DFT results

formula; symmetry; method; result
AlMoV2; P42/mmc, #131; GGA-PBEsol; average DOS within approximately ±0.4 eV of the Fermi level 1.193 states/eV per atom
ordered Al0.5Ga0.5P0.25As0.5Sb0.25; P1, #1; PET-OMat-S (machine-learned potential); "speed of sound (longitudinal, polycrystalline) 5.143 km s⁻¹; v_t (polycrystal) 2.990 km s⁻¹; Debye characteristic temperature from elastic data 340.6 K"
At4Ba4Pb; C2/m, #12; GGA-PBEsol; formation energy -1.37 eV/atom
AlLuPt; Pnma, #62; GGA-PBEsol; formation energy -1.15 eV/atom